In₂GaAl₂P₅ in Cm (ε_biax = -3% in the (010) plane) was studied in GFN1-xTB (tight binding), where its mean atomic volume equals 22.5 Å^3/atom.